DFT results

formula & symmetry & case & functional & remark & result \\
\hline
Ru2 Ta1 Ti1 & Fm-3m, No. 225 & - & DFT-PBE & - & Fermi-surface average of vF 3.352 10⁵ m/s; Hill-averaged shear modulus GH 73.88 GPa; Young's modulus E in the Hill approximation 200.6 GPa; C11 311.1 GPa; C12 196.4 GPa; C44 87.51 GPa \\
AuBNCl & P3m1 & - & DFT-r2SCAN & - & Fermi-surface average of vF 1.814 10⁵ m/s \\
L12 ScAl3 & Pm-3m & - & DFT-PBEsol & doubtful & Fermi-surface average of vF 7.421 10⁵ m/s \\
Ge1 Si1 Ti2 & C2/m, No. 12 & +5.4% shear, axes [001] and [010] & DFT (LDA) & doubtful & Fermi-surface average of vF 3.423 10⁵ m/s \\
Hf1 N2 Zr1 & P-6m2, No. 187 & biaxially strained by +0.8% in the (0001) plane & DFT-PBE & doubtful & Fermi-surface average of vF 4.769 10⁵ m/s \\
Cu1 In1 O1 Te1 & Pmm2, No. 25 & fixed ScCuOTe cell & DFT-PBE & - & Fermi-surface average of vF 3.227 10⁵ m/s \\
Li3Pd & I4/mmm & - & DFT-PBE & doubtful & Fermi-surface average of vF 6.975 10⁵ m/s \\
GaC & P63/mmc & - & WC & doubtful & Fermi-surface average of vF 7.204 10⁵ m/s \\
Al1 Cu1 & R-3m, No. 166 & biaxially strained by +0.5% in the (10-10) plane & DFT-r2SCAN & doubtful & Fermi-surface average of vF 8.012 10⁵ m/s \\
Nb2SiS & Imm2 & on the lattice of Nb2GeS & DFT-PBEsol & - & Fermi-surface average of vF 3.152 10⁵ m/s \\
In2Bi & P6/mmm & - & DFT (LDA) & - & Fermi-surface average of vF 9.206 10⁵ m/s \\
Li1 Mg1 & P4/mmm, No. 123 & - & revPBE & doubtful & Fermi-surface average of vF 9.229 10⁵ m/s \\
Ba1 Ge1 Pt1 & P-6m2, No. 187 & fixed BaPtSb cell & DFT-PBEsol & doubtful & Fermi-surface average of vF 3.385 10⁵ m/s \\
Eu1 Mn1 O2 & R-3m, No. 166 & (0001) plane strained biaxially by +2%, remaining dimensions unchanged & DFT-PBE & not the ground state & Fermi-surface average of vF 1.203 10⁵ m/s; maximum spin magnetic moment on a single atom 6.468 μB; strain energy Es 8.091 meV per atom; mean in-plane stress (negative in compression) 4.890 GPa \\
As1 Au1 Cl1 Tl1 & P3m1, No. 156 & at 2 GPa & rev-vdW-DF2 & doubtful & Fermi-surface average of vF 3.188 10⁵ m/s \\
Mg2 Pd1 Zn1 & P4/mmm, No. 123 & -2% [110] uniaxial strain & DFT-PBEsol & doubtful & Fermi-surface average of vF 9.113 10⁵ m/s; strain energy Es 2.751 meV per atom \\